Simulation summary

Compound; Symmetry; System; Method; Remark; Result
Mg3S2Se; Cc; neutral Mg vacancy (site 3 of 3), 48-atom cell; DFT (PBEsol); doubtful: the cell isn't fully relaxed; "total spin magnetic moment of the cell 2 μB; max. atomic spin moment ms 0.345 μB"
orthorhombic Cu₂ZnGeS₄; -; Cl_S defect (site 1 of 3), 1 in 16; r2SCAN meta-GGA; -; "total spin magnetic moment of the cell 1 μB; max. atomic spin moment ms 0.195 μB"
K2CaSnO4; P2/m; neutral Ca-on-Sn antisite, 32-atom cell; DFT-LDA; -; "total spin magnetic moment of the cell 1.999 μB; max. atomic spin moment ms 0.307 μB"
Sr₃CaFe₄O₁₂; Amm2, orthorhombic; neutral V_Sr defect (site 3 of 3), 40-atom cell; v2-sregTM; doubtful; total spin magnetic moment of the cell 28.46 μB
NiVO₄; Imma, orthorhombic; Ti_V defect, 1 in 6; r2SCAN+rVV10; doubtful: the moment doesn't fit the electron count, so bands are partly filled on this k-mesh; "total spin magnetic moment of the cell 5.342 μB; max. atomic spin moment ms 0.832 μB"
LuSb₂O₄Cl; P4/mmm, tetragonal; neutral V_Cl defect, 32-atom cell; r2SCAN+D3(BJ); doubtful; "total spin magnetic moment of the cell 0.065 μB; max. atomic spin moment ms 0.002 μB"
monoclinic ZrO2; P21/c; Na substituting for Zr, 1 in 8; r2SCAN+rVV10; -; "total spin magnetic moment of the cell 3 μB; max. atomic spin moment ms 0.803 μB"
Rb₂Si₂Se₅; C2/c, monoclinic; Br_Se defect (site 2 of 6), 1 in 20; HISS; -; "total spin magnetic moment of the cell 1 μB; max. atomic spin moment ms 0.204 μB"
ScAl₂N₃; Cm, monoclinic; Mg_Sc defect (site 2 of 2), 1 in 6; r2SCAN meta-GGA; -; "total spin magnetic moment of the cell 1 μB; max. atomic spin moment ms 0.231 μB"
Ta2O5; Cmmm; Ir substituting for Ta, 1 in 8; DFT (PBEsol); doubtful: the moment doesn't fit the electron count, so bands are partly filled on this k-mesh; "total spin magnetic moment of the cell 1.778 μB; max. atomic spin moment ms 0.670 μB"
KHS; Cmcm, orthorhombic; Sb_S defect, 1 in 8; DFT-LDA; -; "total spin magnetic moment of the cell 1 μB; max. atomic spin moment ms 0.625 μB"
Ti₄Pt₃NiGe₄; Amm2, orthorhombic; neutral V_Ge defect (next to 1 Ni, 3 Pt and 6 Ti), 24-atom cell; EV93; doubtful; "total spin magnetic moment of the cell 0.281 μB; max. atomic spin moment ms 0.064 μB"
CsRbSnI6; F-43m; Fe substituting for Sn, 1 in 4; r2SCAN meta-GGA; doubtful: the moment doesn't fit the electron count, so bands are partly filled on this k-mesh; "total spin magnetic moment of the cell 4.749 μB; max. atomic spin moment ms 3.684 μB"
Cd₄Zn₄S₃Se₅; P3m1, trigonal; Cu_Zn defect (site 2 of 4), 1 in 12; DFT (PBEsol); doubtful; "total spin magnetic moment of the cell 0.092 μB; max. atomic spin moment ms 0.027 μB"
Cd₄Zn₂SeTe₅; P1, triclinic; Ga_Cd defect (site 3 of 4), 1 in 8; DFT (PBEsol); doubtful: the moment doesn't fit the electron count, so bands are partly filled on this k-mesh; "total spin magnetic moment of the cell 0.555 μB; max. atomic spin moment ms 0.120 μB"
SrAcFeO4; I4mm; neutral H interstitial, 35-atom cell; HSE06 hybrid DFT; -; "total spin magnetic moment of the cell 24 μB; max. atomic spin moment ms 4.042 μB"
Fr₂MoOCl₅; I4mm, tetragonal; neutral V_O defect, 36-atom cell; SOGGA; -; "total spin magnetic moment of the cell 5.992 μB; max. atomic spin moment ms 2.357 μB"
Na₂CaP₂O₇; P1̄, triclinic; Ge_P defect (site 2 of 2), 1 in 8; DFT (PBEsol); -; "total spin magnetic moment of the cell 1 μB; max. atomic spin moment ms 0.248 μB"
Ba3LaRu2O9; P63/mmc; N substituting for O (6-fold site), 1 in 18; r2SCAN meta-GGA; -; "total spin magnetic moment of the cell 7.004 μB; max. atomic spin moment ms 1.536 μB"
CsICl₆; R3̄m, rhombohedral; neutral V_I defect, 32-atom cell; r2SCAN meta-GGA; doubtful: the cell's symmetry or starting geometry may have kept it from a lower structure; "total spin magnetic moment of the cell 5 μB; max. atomic spin moment ms 0.754 μB"
MgMoN2; P63/mmc; Ag substituting for Mo, 1 in 8; DFT (PBEsol); doubtful: the moment doesn't fit the electron count, so bands are partly filled on this k-mesh; "total spin magnetic moment of the cell 1.749 μB; max. atomic spin moment ms 0.301 μB"
WVO4; P-421m; Nb substituting for W, 25% Nb; PBEsol+U; doubtful: the cells may be in different spin or electronic states, so their differences needn't come from the stated change; total spin magnetic moment of the cell 10.71 μB
Ga₆AlSb₇; Cm, monoclinic; neutral V_Ga defect (site 6 of 6), 42-atom cell; DFT (PBEsol); doubtful; total spin magnetic moment of the cell 0.925 μB
Cd₅ZnSe₅Te; Pmm2, orthorhombic; Ga_Cd defect (site 5 of 5), 1 in 10; HSE06 hybrid DFT; doubtful; "total spin magnetic moment of the cell 0.000 μB; max. atomic spin moment ms 0.000 μB"
Ga₂Al₃N₅; I4̄m2, tetragonal; Pb_Al defect (site 1 of 2), 1 in 15; DFT (PBEsol); -; "total spin magnetic moment of the cell 0.926 μB; max. atomic spin moment ms 0.143 μB"
Y₂Si₂O₇; P2₁/m, monoclinic; H_O defect (site 5 of 5), 1 in 28; DFT (PBEsol); -; "total spin magnetic moment of the cell 1 μB; max. atomic spin moment ms 0.093 μB"
MgZrSi₂O₇; C2, monoclinic; neutral Cuᵢ defect, 33-atom cell; MS1; -; "total spin magnetic moment of the cell 1 μB; max. atomic spin moment ms 0.663 μB"
Na₃BrI₂; Immm, orthorhombic; neutral V_Na defect (site 2 of 2), 30-atom cell; DFT-LDA; doubtful; "total spin magnetic moment of the cell 0.485 μB; max. atomic spin moment ms 0.084 μB"
Rb₂TaSCl₅; I4mm, tetragonal; neutral V_Ta defect, 36-atom cell; SCAN+rVV10; -; "total spin magnetic moment of the cell 1.001 μB; max. atomic spin moment ms 0.355 μB"
MoSeTe; Imm2, orthorhombic; Bi_Se defect (site 2 of 2), 1 in 8; HSE06 hybrid DFT; doubtful: the run may have ended in a false, metastable or unconverged electronic or spin state; "total spin magnetic moment of the cell 0.500 μB; max. atomic spin moment ms 0.180 μB"
alpha-SrSiO₃; C2/c, monoclinic; Au_Si defect (site 2 of 2), 1 in 6; DFT (PBEsol); -; "total spin magnetic moment of the cell 1 μB; max. atomic spin moment ms 0.302 μB"
TeSe₂; -; Cl_Se defect in a sheet, 1 in 24; r2SCAN meta-GGA; -; "total spin magnetic moment of the cell 1 μB; max. atomic spin moment ms 0.374 μB"